Computed values

| Crystal | Space group | System | Theory | Remark | Ionisation energy [eV] | measured |
|---|---|---|---|---|---|---|
| calcium metavanadate(110) slab | C2/m | 13.8 Å film | GGA-PBE | - | 7.27 | - |
| ferroelectric LiTaO3 | R3c | (11-20) surface, 7.7 Å film | GGA-PBE | - | 6.99 | - |
| Hf<sub>4</sub>S<sub>4</sub>TeSe<sub>3</sub> | - | nanosheet | r2SCAN meta-GGA | - | 5.76 | - |
| Li<sub>4</sub>PH(001) slab | I4<sub>1</sub>/a | 6.0 Å film | GGA-PBEsol | - | 3.44 | - |
| ZnO | F-43m | (110) surface, 9.7 Å film | PBEsol+D3 | - | 5.89 | ZnO (P63mc): ionisation energy = 7.92 eV |
| Cd<sub>3</sub>S<sub>2</sub>Se(010) slab | Imm2 | 12.6 Å film | r2SCAN meta-GGA | - | 6.03 | - |
| InS | P63/mmc | sheet, 2 layers | DFT-LDA | - | 6.30 | - |
| MgCd<sub>2</sub>Cl<sub>6</sub> | P-31m | nanosheet, 1 layer | PBE+D3(BJ) | - | 7.98 | - |
| InAlP<sub>2</sub>(100) slab | P-4m2 | 6.0 Å film | optB86b-vdW | - | 5.45 | - |
| NaAgH<sub>2</sub>F<sub>4</sub>(010) slab | C2/m | 5.3 Å film | HSEsol | - | 7.17 | - |
| Cd<sub>2</sub>ZnTe<sub>3</sub>(100) slab | I-4m2 | 9.1 Å film | GGA-PBE | - | 5.25 | - |
| HfZrO4 | Pmmn | (010) surface, 7.1 Å film | BLYP | - | 5.53 | - |
| ReAg<sub>2</sub>Cl<sub>6</sub> | R-3 | nanosheet, 2 layers | rev-vdW-DF2 | - | 6.34 | - |
| CdCl2 | R-3m | sheet, 2 layers | revPBE+D3(BJ) | - | 7.92 | - |
| MgHgZnS<sub>3</sub>(11-20) slab | P3m1 | 4.0 Å film | GGA-PBE | - | 6.02 | - |
| molybdenum diselenide | - | nanosheet | rSCAN | - | 5.55 | - |
| alpha-LiSiNO(100) slab | - | 5.2 Å film | WC | - | 5.92 | - |
| chalcopyrite cadmium germanium arsenide(110) slab | - | 6.3 Å film | GGA-PBEsol | - | 5.11 | - |
| Ga2SeS | P3m1 | sheet, 2 layers | HSE06 hybrid DFT | - | 6.10 | - |
| wurtzite cadmium telluride(10-10) slab | - | 4.0 Å film | GGA-PBEsol | - | 5.34 | CdTe (F-43m): ionisation energy = 5.8 eV |
| WTeO<sub>6</sub>(10-10) slab | R-3 | 5.9 Å film | r2SCAN meta-GGA | - | 8.92 | - |
| SnSi3 | P3m1 | (11-20) surface, 10.0 Å film, hydrogen-capped | HSEsol | - | 4.89 | - |
| hexagonal lanthanum oxide(0001) slab | P-3m1 | 18.5 Å film | PBE+D4 | - | 5.54 | - |
| rhombohedral aluminum carbide(11-20) slab | R-3m | 5.0 Å film | B3LYP | - | 5.07 | - |
| 4H-germanium(0001) slab | - | 6.7 Å film, hydrogen-capped | revPBE | - | 4.58 | - |
| lead sulfide | - | nanosheet | SCAN | - | 4.41 | - |
| MoWS<sub>2</sub>Se<sub>2</sub> | - | nanosheet | r2SCAN meta-GGA | doubtful | 6.10 | - |
| Ge<sub>2</sub>Sb<sub>2</sub>Se<sub>5</sub> | P-3m1 | nanosheet, 1 layer | DFT-LDA | - | 5.53 | - |
| α-magnesium chloride | - | nanosheet, 4 layers | HSE06@PBE | - | 9.04 | - |
| Sb<sub>4</sub>S<sub>3</sub>Te<sub>3</sub> | C2/m | nanosheet, 2 layers | PBE+D3(BJ) | - | 4.97 | - |
| HfSiO4 | Pmn21 | (100) surface, 7.5 Å film | r2SCAN meta-GGA | - | 6.45 | - |
| tantalum pentoxide(010) slab | Cmmm | 13.1 Å film | GGA-PBE | - | 5.61 | - |